Ti2SiO6 (C2, #5); PBEsol; Γ-point frequency of the computational cell's topmost phonon branch: 1048 1/cm; formation energy referenced to the P3221 phases of SiO2 and TiO2: 4.566 meV/atom
ScBi3O4S2 (Amm2, #38); MACE-MPA-0 (machine-learned potential); Γ-point frequency of the computational cell's topmost phonon branch: 560.0 1/cm
CdZn3S4 (Amm2, #38); r2SCAN+D3(BJ); Γ-point frequency of the computational cell's topmost phonon branch: 356.7 1/cm
LuBiAl2O6 (R3, #146); r2SCAN; Γ-point frequency of the computational cell's topmost phonon branch: 750.7 1/cm; formation energy referenced to the R3c phases of BiAlO3 and LuAlO3: 22.35 meV/atom
HfZr3Se2S6 (C2, #5); PET-OMAD-S (machine-learned potential); Γ-point frequency of the computational cell's topmost phonon branch: 382.1 1/cm
Sn2Si3GeN8 (Pm, #6); r2SCAN; Γ-point frequency of the computational cell's topmost phonon branch: 1014 1/cm; formation energy referenced to the Pm phases of SnGe2N4 and SnSi2N4: -13.89 meV/atom
In2Sc4AlN7 (Imm2, #44); PET-OMat-S (machine-learned potential); Γ-point frequency of the computational cell's topmost phonon branch: 658.7 1/cm
Pd3Hg (P63/mmc); PET-OMAD-S (machine-learned potential); Γ-point frequency of the computational cell's topmost phonon branch: 199.9 1/cm
CuAg3In3Sn (Pmm2, #25); PET-OMat-S (machine-learned potential); Γ-point frequency of the computational cell's topmost phonon branch: 155.6 1/cm; formation energy referenced to the Pmm2 phases of Cu4In3Sn and Ag4In3Sn: 19.43 meV/atom
Cs3SF (Pm-3m, #221); r2SCAN+D4; Γ-point frequency of the computational cell's topmost phonon branch: 248.0 1/cm
KNaBi2Hf4O12 (Pmm2, #25); SevenNet-l3i5 (machine-learned potential); Γ-point frequency of the computational cell's topmost phonon branch: 793.9 1/cm
rock-salt LiCl (Fm-3m, #225); PBEsol; Γ-point frequency of the computational cell's topmost phonon branch: 241.3 1/cm
Si; PBE; Γ-point frequency of the computational cell's topmost phonon branch: 504.0 1/cm
BaPbBiSbS6 (Cm, #8); PET-MAD-S 1.6 (machine-learned potential); Γ-point frequency of the computational cell's topmost phonon branch: 319.5 1/cm
CdSbO3, two-dimensional structure; MACE-MPA-0 (machine-learned potential) (remark: doubtful: this method may have relaxed the cell to another structure than the given one); Γ-point frequency of the computational cell's topmost phonon branch: 626.8 1/cm
rock-salt PbTe (Fm-3m); PET-MAD-S 1.6 (machine-learned potential); Γ-point frequency of the computational cell's topmost phonon branch: 54.19 1/cm